Computed values

KAlH2F2 (space group P4/mbm) by HSE06 → calculated band gap 5.8 eV
Zr2Ni3Pt3 (space group P-6m2) by r²SCAN → phonon-limited resistivity at 300 K along the best direction in r2SCAN 13.61 μΩ cm, ratio of the highest to the lowest resistivity by direction in r2SCAN 1.32, phonon-limited resistivity at 77 K by Ziman's formula in r2SCAN 2.45 μΩ cm, rise of the phonon-limited resistivity with temperature at 300 K in r2SCAN 0.363 % per K, Drude lifetime of the electrons at 300 K in r2SCAN 56.3 fs, plasma energy in r2SCAN 2.32 eV